formula & symmetry & case & theory & magnetic moment of Cr in the lowest-energy state [μB] \\
\hline
NiAl & Pm-3m, no. 221 & vacancy-mediated chromium diffusion, replacing nickel, with a nickel-site vacancy as its partner & optB86b-vdW on r2SCAN geometries & 2.32 \\